{"formula": "Bi2Ge3O9", "sg": "P63/m, no. 176", "case": "indium substituting for bismuth, 1-in-4 replacement", "xc": "HSE06+D3(BJ)", "calculated largest E_g near the Fermi energy [eV]": 3.655, "calculated HOMO-LUMO gap [eV]": 3.655}
{"formula": "K2TeBr4I2", "sg": "I4/m, no. 87", "case": "bismuth substituting for tellurium, 1-in-4 replacement", "xc": "DFT (r2SCAN)", "remark": "doubtful: the moment doesn't fit the electron count, so bands are partly filled on this k-mesh", "cell spin magnetic moment [μB]": 0.751, "highest spin magnetic moment among all atomic sites [μB]": 0.093}